First-principles data

formula, space group, theory, remark, energy relative to the composition-weighted average of HgZn3Se4 and HgZn3Te4 in their Cm forms [meV per atom]
HgZn3Te2Se2, Cm, revPBE, doubtful: it includes the strain energy of another functional's geometry, 28.08